InAlSbBi (R3m, #160), In_Sb^×, periodic cell with 28 atoms by PBE => average outward displacement of the defect's nearest neighbors -0.014 Å, greatest distance moved by any host atom 0.121 Å
HfZnCu2S4 (I-4, #82), Cu_Hf^×, periodic cell with 32 atoms by PBEsol => average outward displacement of the defect's nearest neighbors -0.142 Å, greatest distance moved by any host atom 0.152 Å
Ti2ZrPb3O9 (Pmm2, #25), V_Pb^× (site 1 of 2), periodic cell with 30 atoms by PBE => average outward displacement of the defect's nearest neighbors 0.125 Å, greatest distance moved by any host atom 0.733 Å
CuAu-type GaInP2, Ga_P^×, periodic cell with 32 atoms by PBE => average outward displacement of the defect's nearest neighbors 0.049 Å, greatest distance moved by any host atom 0.212 Å
AlInO3 (R3c, #161), In_Al^×, periodic cell with 40 atoms by PBE => average outward displacement of the defect's nearest neighbors 0.163 Å, greatest distance moved by any host atom 0.197 Å
Si3Ge2Sn (Imm2), neutral Si vacancy (site 3 of 3), 30-atom cell by PBEsol => average outward displacement of the defect's nearest neighbors -0.466 Å, greatest distance moved by any host atom 1.778 Å
WGe2SiO8 (Cmm2, #35), V_O^× (site 2 of 4), periodic cell with 24 atoms by PBEsol => average outward displacement of the defect's nearest neighbors -0.113 Å, greatest distance moved by any host atom 0.261 Å
Mg4S2SeTe (P3m1, #156), V_Te^×, periodic cell with 32 atoms by PBE => average outward displacement of the defect's nearest neighbors -0.263 Å, greatest distance moved by any host atom 0.464 Å
MoWS2Se2 (P3m1, #156), V_Mo^× (next to 6 Se), periodic cell with 36 atoms by PBE+D3(BJ) => average outward displacement of the defect's nearest neighbors -0.104 Å, greatest distance moved by any host atom 0.118 Å
BiSb3SeTe5 (Cm, #8), V_Te^× (site 2 of 5), periodic cell with 30 atoms by PBE+D3(BJ) => average outward displacement of the defect's nearest neighbors -0.177 Å, greatest distance moved by any host atom 0.193 Å
Hg2CdTe3 (P3m1, #156), V_Te^× (next to 1 Cd and 3 Hg), periodic cell with 24 atoms by PBEsol => average outward displacement of the defect's nearest neighbors -0.659 Å, greatest distance moved by any host atom 3.859 Å
MoTaS2Se2 (P3m1, #156), Se_S^× (next to 3 Ta), periodic cell with 24 atoms by PBE+D3(BJ) => average outward displacement of the defect's nearest neighbors 0.043 Å, greatest distance moved by any host atom 0.044 Å
InScYN3 (Cmmm, #65), V_Sc^×, periodic cell with 24 atoms by PBE => average outward displacement of the defect's nearest neighbors 0.208 Å, greatest distance moved by any host atom 0.295 Å
Sn2GeSiO8 (Cmmm, #65), V_O^× (next to 1 Ge and 2 Sn), periodic cell with 24 atoms by PBEsol => average outward displacement of the defect's nearest neighbors -0.112 Å, greatest distance moved by any host atom 0.193 Å
Al5GaN6 (Cm, #8), Ga_Al^× (site 2 of 5), periodic cell with 36 atoms by LDA => average outward displacement of the defect's nearest neighbors 0.043 Å, greatest distance moved by any host atom 0.051 Å
Ni2Pt (Immm, #71), V_Pt^×, periodic cell with 27 atoms by PBEsol => average outward displacement of the defect's nearest neighbors -0.062 Å, greatest distance moved by any host atom 0.080 Å
GeBiSbTe4 (R3m, #160), V_Te^× (next to 3 Ge and 3 Sb), periodic cell with 28 atoms by r2SCAN+rVV10 => average outward displacement of the defect's nearest neighbors -0.066 Å, greatest distance moved by any host atom 0.244 Å
MoWSe4 (P-6m2, #187), V_Se^× (next to 3 W), periodic cell with 24 atoms by PBE+D3(BJ) => average outward displacement of the defect's nearest neighbors -0.079 Å, greatest distance moved by any host atom 0.098 Å
Zn2SeTe (P3m1, #156), V_Zn^× (next to 1 Se and 3 Te), (0001)-oriented, in-plane biaxial strain of +3%, supercell size 36 atoms by PBEsol => average outward displacement of the defect's nearest neighbors -0.166 Å, greatest distance moved by any host atom 0.173 Å
zinc blende indium antimonide (F-43m, #216), In_Sb^×, periodic cell with 32 atoms by PBEsol => average outward displacement of the defect's nearest neighbors -0.035 Å, greatest distance moved by any host atom 0.035 Å
Ti2LaKO6 (P4/mmm, #123), V_K^×, periodic cell with 40 atoms by LDA => average outward displacement of the defect's nearest neighbors 0.036 Å, greatest distance moved by any host atom 0.042 Å
InAlN2 (I-42d), neutral Al-on-In antisite, 32-atom cell by PBEsol => average outward displacement of the defect's nearest neighbors -0.191 Å, greatest distance moved by any host atom 0.193 Å
vacancy-ordered double perovskite cesium hexachloromolybdate(IV) (Fm-3m, #225), V_Mo^×, periodic cell with 36 atoms by PBE => average outward displacement of the defect's nearest neighbors 0.706 Å, greatest distance moved by any host atom 0.706 Å
Nb2Si3C5 (Cm, #8), V_C^× (site 2 of 3), periodic cell with 30 atoms by r2SCAN => average outward displacement of the defect's nearest neighbors -0.143 Å, greatest distance moved by any host atom 0.281 Å
1T-hafnium disulfide, V_S^×, (0001)-oriented, in-plane biaxial strain of +3%, supercell size 27 atoms by PBE+D3(BJ) => average outward displacement of the defect's nearest neighbors 0.340 Å, greatest distance moved by any host atom 0.340 Å
HgCd2S3 (P3m1, #156), Hg_S^× (site 1 of 6), periodic cell with 36 atoms by PBEsol => average outward displacement of the defect's nearest neighbors 0.116 Å, greatest distance moved by any host atom 1.335 Å
Ba2ZrHfO6 (P4/mmm), neutral O vacancy (next to 1 Hf and 1 Zr), 30-atom cell by PBE => average outward displacement of the defect's nearest neighbors 0.012 Å, greatest distance moved by any host atom 0.031 Å
GeSi4C4Sn (P3m1, #156), V_C^× (site 1 of 4), periodic cell with 30 atoms by r2SCAN => average outward displacement of the defect's nearest neighbors -0.259 Å, greatest distance moved by any host atom 1.410 Å
MgCdZnTe3 (P3m1), neutral Te vacancy (next to 4 Mg), 48-atom cell by r2SCAN => average outward displacement of the defect's nearest neighbors -0.333 Å, greatest distance moved by any host atom 0.523 Å
Si2CGe (P3m1, #156), V_Ge^×, +2% biaxial epitaxial strain on (0001) (ordered-phase indexing), 36-atom simulation cell by PBEsol => average outward displacement of the defect's nearest neighbors 0.237 Å, greatest distance moved by any host atom 0.454 Å
MnRu3 (P63/mmc), neutral Mn vacancy, 24-atom cell by PBEsol => average outward displacement of the defect's nearest neighbors -0.001 Å, greatest distance moved by any host atom 0.027 Å
AlCu2Ni (F-43m, #216), V_Cu^× (next to 4 Al and 4 Cu), periodic cell with 32 atoms by PBEsol => average outward displacement of the defect's nearest neighbors -0.152 Å, greatest distance moved by any host atom 0.242 Å